Computed values

r2SCAN+rVV10 run on P213 PdGa(111) on P63mc InN(10-10) finished: shortest distance across = 1.86 Å, interface dipole = -0.23 eV
r2SCAN+rVV10 run on Ba3MgNb2O9(0001) [P-3m1] on a ZnGa2O4(111) [Fd-3m] substrate finished: work of separation = 2.96 J/m², shortest distance across = 1.93 Å, interface dipole = -1.64 eV
r2SCAN+rVV10 with HSE06 band edges run on PdS(101) [P42/m] deposited on HfPdSn(110) [F-43m] finished: valence offset (film less substrate) = -0.72 eV, conduction offset (film less substrate) = -0.42 eV
r2SCAN with HSE06 band edges run on Sr3Hf gate on a-ZrO2 (remark: a learned potential made the glass; doubtful) finished: hole barrier = 4.358 eV
HSE06 hybrid DFT run on phosphorus replacing silicon at the interface between Sc3Si5(11-20) and Si(001), 1.12 x 10^14 cm^-2 (remark: an idealized interface; the same calculation in r2SCAN failed its lab check) finished: segregation energy (from the interior of Si) = -1.40 eV, segregation energy (from the interior of Sc3Si5) = -0.61 eV, partition energy (inside Sc3Si5 less inside Si) = -0.79 eV, shift of the electron barrier (doped less clean) = 0.09 eV
r2SCAN with HSE06's opening run on SiO2(amorphous)/HfO2(largely crystalline) with a layer of RaO_x (remark: a learned potential made the glass) finished: computed slab gap = 4.357 eV
r2SCAN+rVV10 run on P6/mmm ScB2(0001) on P21 Te2O5(001) finished: shortest distance across = 1.95 Å, interface dipole = -1.58 eV
r2SCAN+rVV10 with HSE06 band edges run on AuSn4(010) [Ccce]/NdOCl(001) [P4/nmm] interface (remark: this method failed a lab check: a barrier's change between two metals on one substrate; 4f levels left out) finished: electron barrier = 1.98 eV, hole barrier = 3.96 eV
r2SCAN+rVV10 run on TiN(100) [Fm-3m] on a K2PdCl6(100) [Fm-3m] substrate (remark: this method failed a lab check: work of separation) finished: work of separation = 0.54 J/m²
r2SCAN+rVV10 run on Cu(001)/SrF2(111) (fluorite type) (remark: this method failed a lab check: a work of adhesion's change between two substrates) finished: work of separation = 0.49 J/m², work of adhesion (at most twice the metal's surface energy) = 0.49 J/m², contact angle = 139 degrees
r2SCAN+rVV10 with HSE06 band edges run on LaOS(201) [Cmce] deposited on AgScO2(0001) [R-3m] finished: valence offset (film less substrate) = 0.61 eV, conduction offset (film less substrate) = -0.40 eV
r2SCAN+rVV10 with HSE06 band edges run on Fm-3m Rh(100) on Fm-3m NiO(100) (remark: this method failed a lab check: a barrier's change between two metals on one substrate) finished: electron barrier = 2.73 eV, hole barrier = 1.89 eV
r2SCAN with HSE06 band edges run on Y3Si5/Si(001) interface, with segregated Ag (remark: this method failed its lab check) finished: electron barrier = 0.30 eV, hole barrier = 0.82 eV
r2SCAN+rVV10 with HSE06 band edges run on BN(0001) [P63/mmc] deposited on InGaN2(010) [Pmc21] [wurtzite (10-10)] finished: valence offset (film less substrate) = -0.50 eV, conduction offset (film less substrate) = 3.43 eV
r2SCAN+rVV10 run on MoO2(010) [P21/c] on a MoTe2(0001) [P63/mmc] substrate finished: shortest distance across = 3.20 Å, interface dipole = 1.30 eV
r2SCAN+rVV10 run on Fm-3m LaSb(100) on Pbcn BiVO4(010) finished: shortest distance across = 2.49 Å, interface dipole = -1.08 eV
r2SCAN+rVV10 run on Ir(111)/B-terminated VB2(0001) (aluminium diboride type) finished: work of separation = 4.33 J/m², work of adhesion (at most twice the metal's surface energy) = 4.33 J/m², contact angle = 61 degrees, spacing = 1.87 Å
r2SCAN meta-GGA run on crystalline Nb3Rh gate on a-ZrO2, with 2 O/nm² at the interface (remark: a learned potential made the glass; this method failed its lab check) finished: effective work function = 3.884 eV
r2SCAN+rVV10 with HSE06 band edges run on InAs(110) [F-43m] deposited on CuAlTe2(110) [I-42d], lattice match 3 (remark: this method missed its lab check) finished: valence offset (film less substrate) = 0.15 eV, conduction offset (film less substrate) = -1.67 eV
r2SCAN+rVV10 with HSE06 band edges run on TiC(100) [Fm-3m]/GaN(10-10) [P63mc] interface (remark: this method failed a lab check: a barrier's change between two metals on one substrate) finished: electron barrier = 1.09 eV, hole barrier = 2.11 eV
r2SCAN+rVV10 run on LaNi2(110) [Fd-3m] on a LaAlO3(110) [Pm-3m] substrate finished: shortest distance across = 1.98 Å, interface dipole = -1.03 eV
r2SCAN meta-GGA run on CaSi/ZnTe(110) interface finished: interface energy = -1.00 J/m²
r2SCAN+rVV10 with HSE06 band edges run on Pnma GeS(100) on R-3m NiBr2(0001) finished: valence offset (film less substrate) = 2.02 eV, conduction offset (film less substrate) = 0.43 eV
r2SCAN+rVV10 run on C2/m TaSb2(20-1) on R-3m Sb(0001) finished: work of separation = 0.52 J/m², shortest distance across = 2.90 Å, contact potential = 0.61 eV